Computed values

Q: What does r²SCAN+rVV10 give for the band of the antisymmetric Mo-Cl stretch of Cl bonded to Mo (the lower in wavenumber of 2 such; one mode per cell) at the reacting site before the step O-MoCl4* + AlMe3 → O-MoMeCl3* + AlMe2Cl (earlier: MoCl5 binds at O-H and loses Cl as HCl) on hydroxylated (101) face of α-cristobalite SiO₂ with 4.9 OH nm⁻² present as single silanols (1.6 nm² cell) (remark: such values missed their lab check in r2SCAN+rVV10; less sure, as it couples to atoms that were held)?
A: The harm. freq. is 376 cm⁻¹.